- Rb2AgAs [No. 63], (110) face: r2SCAN+rVV10 γ_surf 0.43 J/m^2
- TaNb2C2 [No. 15], (131) face: r²SCAN work function 3.81 eV
- Co2MnGe [No. 225], transition: Curie: r2SCAN linear response mean-field Curie temperature from linear-response theory 1328 K, Weiss temperature from linear-response exchange parameters 1122 K, spin-wave bandwidth (linear response) 661 meV, linear-response spin-wave stiffness constant 718 meV Å²; vs experiment: Co2MnGe (Fm-3m): spin-wave stiffness 380 meV Å² (film, 298 K, Brillouin light scattering)
- Pt3Pb2Te2 [No. 166]: r²SCAN hyperbolic window width ΔE 0.00 eV, chroma 2.2, L* colour parameter 74, a* 1, CIELAB b* -2, minimum plasma energy over polarizations 2.76 eV
- Mg3SeS2 [No. 164]: DD-RSH-CAM with spin-orbit coupling computed minimum direct energy gap less the fundamental gap with the dielectric-dependent range-separated hybrid DD-RSH-CAM 0.87 eV
- AlGe3C3N [No. 6], (011) face: r²SCAN (remark: may be polar) γ_surf 2.28 J/m^2
- TmCuMo2O8 [No. 15]: r²SCAN (remark: 4f moments left out) magnetic moment per atom 0.00 μB per atom
- CaSnI4 [No. 10]: HSE06 computed direct band gap 3.24 eV, density ρ 4.01 g/cm³, energy relative to the most stable decomposition products 0 meV per atom
- HfV2O6 [No. 60]: r2SCANh (remark: the magnetic order is undecided) largest site-resolved magnetic moment 0.76 μ_B, saturation magnetisation μ_0M_s 0.26 T, energy of the lowest non-ferromagnetic order relative to the ferromagnetic state 1 meV per magnetic atom
- NaPrPb [Pnma], (102) surface: r²SCAN work function 2.61 eV
- BaCo2(PO4)2·H2O [No. 5]: r2SCAN+U largest site-resolved magnetic moment 2.60 μ_B, saturation magnetisation μ_0M_s 0.00 T, energy of the lowest non-ferromagnetic order relative to the ferromagnetic state -7 meV per magnetic atom
- ilmenite-type ZnGeO3 [R-3]: r²SCAN r2SCAN high-frequency relative permittivity 4.00